Computed values

WZrN₃ [Cmcm] / r2SCAN meta-GGA / magnetic moment: 0.0 μB per atom
YLuCl₆ [R3] / HSE06 hybrid DFT / calculated band gap: 6.1 eV
NiFeC₂N₄ [P6̄m2] / r2SCAN+rVV10 / density: 4.08 g/cm³ / energy above competing phases: 69 meV/atom / cohesive energy: 5.56 eV/atom
Y₃LaI₆ [Cm] / r2SCAN+rVV10 / calculated band gap: 0.5 eV
CaTiO3 [Fd-3m] / r2SCAN meta-GGA / formation energy: -3.1 eV per atom; vs lab value: CaTiO3 (perovskite, Pnma): formation enthalpy -1661 kJ/mol (298.15 K)
P₈Cl [C2/m] / r2SCAN+rVV10 / volume: 21 Å³ per atom
SnMnF₆ [R3̄] / r2SCAN+U+rVV10 / density: 4.41 g/cm³ / energy above competing phases: -84 meV/atom; vs lab value: density 3.99 g/cm³ (LiSbF6 type, from X-ray cell)
FePt3H [Pm-3m] / r2SCAN meta-GGA / largest atomic moment: 3.65 μB / magnetisation: 0.00 T / size of the spin polarisation at Fermi level: 0.0 % / lead of parallel spins over the best other order: -89 meV per magnetic atom
PtZr₇Mg₂ [P4mm] / r2SCAN meta-GGA / formation energy: -0.2 eV per atom
SnPtRa₃ [Pnma] / r2SCAN meta-GGA / magnetic moment: 0.0 μB per atom
La4ReI5 [C2/m] / r2SCAN meta-GGA / formation energy: -1.3 eV per atom
SnGe₂O₆ [P4₂/mnm], temperature: 1600 / PET-MAD, by classical dynamics at 300 K / linear thermal expansion at 300 K in dynamics under a universal potential: 8.1 10⁻⁶/K